DFT results

## hexagonal YGaO₃ (space group P6₃cm), C at the Ga position (CGa), 1/6 substitution
PBE0 results
calculated largest spacing between adjacent energy levels near the Fermi level: 3.578 eV
calculated gap between the highest occupied and lowest unoccupied levels: 0.000 eV

## monoclinic Ag₂CO₃
DD-RSH-CAM results
calculated largest spacing between adjacent energy levels near the Fermi level: 3.145 eV
calculated gap between the highest occupied and lowest unoccupied levels: 3.145 eV
experiment: band gap = 2.5 eV (monoclinic)